Computed values

We ran WC on Ta₂W₄C₃N₃ (Cm) (remark: doubtful: it includes the strain energy of another functional's geometry) and found that its alloy formation enthalpy from the Amm2 parent compounds TaW₂N₃ and TaW₂C₃ is -165.8 meV per atom.